Simulation summary

According to r²SCAN+D3(BJ), CdHgS2 in P3m1, #156 has a volume of 25.4 Å^3/atom.